{"compound": "Ga vacancy with added 3 H near the interface of Al2O3 on As-terminated In0.5Ga0.5As(001)", "system": "interface 1 (Al2O3 on the upper As-terminated In0.5Ga0.5As(001) face), 5.4 Å into the In0.5Ga0.5As", "method": "r2SCAN meta-GGA", "remark": "one site in one model; the defect moves or rebonds away from this site; not checked against measurements", "binding energy (positive if bound) relative to 3 separate atoms of interstitial H 9.1 Å into the In0.5Ga0.5As (Fermi level at the VBM of In0.5Ga0.5As) [eV]": 3.29, "binding energy (positive if bound) relative to 3 separate atoms of interstitial H 9.1 Å into the In0.5Ga0.5As (Fermi level at mid-gap of In0.5Ga0.5As) [eV]": 3.68, "binding energy (positive if bound) relative to 3 separate atoms of interstitial H 9.1 Å into the In0.5Ga0.5As (Fermi level at the CBM of In0.5Ga0.5As) [eV]": 4.06}